DFT results

Q: What does r2SCAN+rVV10 with HSE06 band edges give for Pm-3m YMg(111) on R-3m B6O(0001) (remark: this method failed a lab check: a barrier's change between two metals on one substrate)?
A: The electron Schottky barrier is -0.254 eV and the hole Schottky barrier is 3.06 eV.

Q: What does r2SCAN+rVV10 with HSE06 band edges give for the Mo (110)–monolayer WSe2 interface (remark: this method failed a lab check: a barrier's change between two contacts, against spectra)?
A: The electron Schottky barrier is 0.736 eV and the hole Schottky barrier is 1.01 eV.

Q: What does r2SCAN+rVV10 with HSE06 band edges give for Pd(001) on ZnWO4(010) (wolframite structure)?
A: The electron Schottky barrier is 1.13 eV.

Task: estimate the r2SCAN+rVV10 with HSE06 band edges result for SnSe (100) [Pnma] contacted by Ti5Al2C3 (0001) [R-3m] (remark: this method failed a lab check: a barrier's change between two metals on one substrate).
Answer: electron Schottky barrier 0.384 eV and hole Schottky barrier 0.599 eV

Task: estimate the r2SCAN with HSE06 band edges result for the WSi2/Ge (001) metal-semiconductor junction.
Answer: electron Schottky barrier 0.671 eV and hole Schottky barrier -0.0188 eV

Q: What does r2SCAN+rVV10 with HSE06 band edges give for BaSe3 (100) [P-42_1m] contacted by V (111) [Im-3m] (remark: this method failed a lab check: a barrier's change between two metals on one substrate)?
A: The electron Schottky barrier is 0.562 eV and the hole Schottky barrier is 1.30 eV.

Measurements on Cu on CdSe find a Schottky barrier for electrons of 0.33 eV (300 K).
Q: What does r2SCAN+rVV10 with HSE06 band edges give for CdSe (0001)A [P6_3mc] contacted by Cu (111) [Fm-3m], coincidence cell 2 (remark: this method failed a lab check: a barrier's change between two metals on one substrate)?
A: The electron Schottky barrier is 0.0800 eV and the hole Schottky barrier is 1.38 eV.

Task: estimate the r2SCAN with HSE06 band edges result for the Os/CdSe (10-10) metal-semiconductor junction (remark: this method failed a lab check: a barrier's change between two contacts on one III–V crystal; this method failed a lab check: a barrier's change between two nitrides or other such compounds on Si or Ge).
Answer: electron Schottky barrier -0.451 eV and hole Schottky barrier 1.87 eV

Task: estimate the r2SCAN+rVV10 with HSE06 band edges result for Pnma ZrPtGe(100) on Fm-3m CaO(100) (remark: this method failed a lab check: a barrier's change between two metals on one substrate).
Answer: electron Schottky barrier 0.723 eV and hole Schottky barrier 4.59 eV

Task: estimate the r2SCAN+rVV10 with HSE06 band edges result for MgO (100) [Fm-3m] contacted by Ti2GaN (0001) [P6_3/mmc] (remark: this method failed a lab check: a barrier's change between two metals on one substrate).
Answer: electron Schottky barrier 2.54 eV and hole Schottky barrier 4.16 eV

Q: What does r2SCAN+rVV10 with HSE06 band edges give for CaMg2Bi2 (0001) [P-3m1] contacted by ScTe (10-10) [P6_3/mmc] (remark: this method failed a lab check: a barrier's change between two metals on one substrate)?
A: The electron Schottky barrier is 0.648 eV.

Q: What does r2SCAN+rVV10 with HSE06 band edges give for Pr2O2Te (103) [I4/mmm] contacted by TiN (100) [Fm-3m] (remark: this method failed a lab check: a barrier's change between two metals on one substrate; 4f levels left out)?
A: The electron Schottky barrier is 0.694 eV and the hole Schottky barrier is 1.55 eV.

Q: What does r2SCAN+rVV10 with HSE06 band edges give for RuAl2 (111) [Fddd] contacted by TaB2 (10-11) [P6/mmm] (remark: this method failed a lab check: a barrier's change between two metals on one substrate)?
A: The electron Schottky barrier is 0.892 eV and the hole Schottky barrier is -0.298 eV.

Task: estimate the r2SCAN+rVV10 with HSE06 band edges result for InSe (0001) [P6_3/mmc] contacted by Fe3Al (111) [Fm-3m] (remark: this method failed a lab check: a barrier's change between two metals on one substrate).
Answer: electron Schottky barrier 0.829 eV and hole Schottky barrier 0.293 eV

Task: estimate the r2SCAN+rVV10 with HSE06 band edges result for SrWO4 (001) [I4_1/a] contacted by Al (100) [Fm-3m] (remark: this method failed a lab check: a barrier's change between two metals on one substrate).
Answer: electron Schottky barrier 0.569 eV and hole Schottky barrier 5.38 eV

Q: What does r2SCAN+rVV10 with HSE06 band edges give for P63/mmc Nb4AlC3(0001) on Pcca BiGaO3(001) (remark: this method failed a lab check: a barrier's change between two metals on one substrate)?
A: The electron Schottky barrier is 0.803 eV and the hole Schottky barrier is 2.14 eV.

Q: What does r2SCAN+rVV10 with HSE06 band edges give for Fm-3m TiN(100) on Pnma SrZrO3(010) (remark: this method failed a lab check: a barrier's change between two metals on one substrate)?
A: The electron Schottky barrier is 1.04 eV and the hole Schottky barrier is 4.26 eV.

Task: estimate the r2SCAN+rVV10 with HSE06 band edges result for RbSmO2 (10-14) [R-3m] contacted by Al (110) [Fm-3m], coincidence cell 3 (remark: this method failed a lab check: a barrier's change between two metals on one substrate; 4f levels left out).
Answer: electron Schottky barrier 0.972 eV and hole Schottky barrier 3.91 eV

Task: estimate the r2SCAN+rVV10 with HSE06 band edges result for Lu2Si2O7 (110) [C2/m] contacted by ThN (111) [Fm-3m], coincidence cell 2 (remark: this method failed a lab check: a barrier's change between two metals on one substrate).
Answer: electron Schottky barrier 2.68 eV and hole Schottky barrier 4.05 eV

Q: What does r2SCAN with HSE06 band edges give for the Sc/InGaP2 (001) metal-semiconductor junction (remark: this method failed a lab check: a barrier's change between two contacts on one III–V crystal; this method failed a lab check: a barrier's change between two nitrides or other such compounds on Si or Ge)?
A: The electron Schottky barrier is 0.605 eV and the hole Schottky barrier is 1.13 eV.

Task: estimate the r2SCAN+rVV10 with HSE06 band edges result for Rb2HgO2 (110) [I4/mmm] contacted by Ru2B3 (10-12) [P6_3/mmc] (remark: this method failed a lab check: a barrier's change between two metals on one substrate).
Answer: electron Schottky barrier 1.32 eV and hole Schottky barrier 2.07 eV

Q: What does r2SCAN+rVV10 with HSE06 band edges give for MgMoO4 (110) [C2/m] contacted by Sr (10-11) [P6_3/mmc] (remark: this method failed a lab check: a barrier's change between two metals on one substrate)?
A: The electron Schottky barrier is 0.564 eV and the hole Schottky barrier is 4.55 eV.

Q: What does r2SCAN with HSE06 band edges give for TaGe2 on GaSb(110) (remark: this method failed a lab check: a barrier's change between two contacts on one III–V crystal; this method failed a lab check: a barrier's change between two nitrides or other such compounds on Si or Ge)?
A: The electron Schottky barrier is 0.363 eV and the hole Schottky barrier is 0.174 eV.

Q: What does r2SCAN+rVV10 with HSE06 band edges give for Si2N2O (010) [Cmc2_1] contacted by TiSi2 (010) [Fddd] (remark: this method failed a lab check: a barrier's change between two metals on one substrate)?
A: The electron Schottky barrier is 3.67 eV and the hole Schottky barrier is 2.98 eV.